Calculated properties

[r²SCAN] orthorhombic Ir2LaCa2 (space group Immm, orthorhombic): mean imaginary part of the interband dielectric function from 800 to 2500 nm = 22